First-principles data

According to PBEsol+D3, a (101) slab of BaCaAsF (roughly 8 angstroms thick, using the ordered phase's crystallographic axes, outermost calcium atoms replaced by lead) has a computed E<sub>g</sub> (direct) of 1.073 eV.